With r2SCAN meta-GGA, we obtain for AcPd₂Al in Pnma a density of 9.10 g/cm³, an energy above competing phases of 30 meV/atom, a cohesive energy of 4.70 eV/atom and a states at Fermi level of 0.49 per eV per atom.
Calculations on Sr2Ta2O7 in Imma with r2SCAN meta-GGA yield a density of 7.10 g/cm³ and a cohesive energy of 6.89 eV/atom.
With r²SCAN+rVV10, we obtain for LiYTiO₄ in P4̄2₁m a density of 4.36 g/cm³, an energy above competing phases of 28 meV/atom and a cohesive energy of 6.57 eV/atom.
With r2SCAN meta-GGA, we obtain for delafossite copper aluminum oxide in R3̄m a density of 5.14 g/cm³, an energy above competing phases of -29 meV/atom and a cohesive energy of 5.58 eV/atom. When it is measured, the density is 5.104 g/cm³ (rhombohedral, X-ray).
Calculations on SrSnS₂ in P2₁/c with r²SCAN+rVV10 yield a density of 4.32 g/cm³, an energy above competing phases of -7 meV/atom and a cohesive energy of 4.40 eV/atom.
Calculations on ZrNiSb in Pnma with r2SCAN meta-GGA yield a density of 8.45 g/cm³, an energy above competing phases of 42 meV/atom, a cohesive energy of 4.98 eV/atom and a states at Fermi level of 0.48 per eV per atom.
Calculations on Ni₃B₁₂S₈ in R3̄m with r2SCAN meta-GGA yield a density of 3.29 g/cm³, an energy above competing phases of 78 meV/atom and a cohesive energy of 5.20 eV/atom.
Calculations on CsZr₃TiN₅ in R3m with r²SCAN+rVV10 yield a density of 6.46 g/cm³, an energy above competing phases of 66 meV/atom, a cohesive energy of 6.41 eV/atom and a states at Fermi level of 0.18 per eV per atom.
With r²SCAN+rVV10, we obtain for ZrPSe in P4/nmm a density of 5.69 g/cm³, a cohesive energy of 5.40 eV/atom and a states at Fermi level of 0.239 per eV per atom.
Calculations on CaRu₂P₂ in I4/mmm with r2SCAN meta-GGA yield a density of 6.25 g/cm³, an energy above competing phases of -160 meV/atom, a cohesive energy of 5.32 eV/atom and a states at Fermi level of 0.25 per eV per atom.
With BEEF-vdW, we obtain for Y₃PdAg₂In₃ in P6̄2m a density of 7.33 g/cm³ and a states at Fermi level of 0.60 per eV per atom.
Calculations on AcOsSi in P4/nmm with r2SCAN meta-GGA yield a density of 10.36 g/cm³, a cohesive energy of 6.05 eV/atom and a states at Fermi level of 0.641 per eV per atom.